Computed values

We ran PBEsol on the $\mathrm{Va_{C}}$[0] defect in CV$_{2}$ [P$\bar{3}$m1, no. 164] (supercell size: 27 atoms) and found that its density of electronic states g(E) within roughly 0.4 eV on either side of the Fermi level is 0.743 states/eV per atom. When the $\mathrm{v_{S}}$[0] defect (site 3 of 8) in NbWMo$_{2}$S$_{8}$ [P1, no. 1] (supercell size: 24 atoms) is calculated with PBE+D3(BJ) (remark: doubtful: it relaxed to a cell whose proportions differ from the given one's by over 8%), the density of electronic states g(E) within roughly 0.4 eV on either side of the Fermi level is 0.298 states/eV per atom.